First-principles data

crystal & functional & remark & result \\
\hline
3C-SiC(110) with a HfW$_2$ overlayer & r²SCAN with HSE06 band edges & this method failed its lab check & φ$_{Bn}$ 0.71 eV; φ$_{Bp}$ 1.51 eV \\
orthorhombic Ca$_3$GeO(100) on top of rhombohedral AlF$_3$(10$\bar{1}$4) & r²SCAN+rVV10 with HSE06 band edges & - & valence band offset (film relative to the substrate) 8.75 eV; conduction band offset (film relative to the substrate) -1.39 eV \\
Ba0.5Pb0.5HfO3/BaSn0.25Ge0.75O3 on LaScO3(001) & a dielectric-dependent hybrid+SOC & this method failed a lab check: barrier for electrons & conduction band offset (second layer relative to the first layer) -2.683 eV \\
P63/mmc Ho(10-10) on I41/amd In2S3(001) & r²SCAN+rVV10 with HSE06 band edges & this method failed a lab check: a barrier's change between two metals on one substrate; 4f levels left out & φ$_{Bn}$ 0.22 eV; φ$_{Bp}$ 1.71 eV \\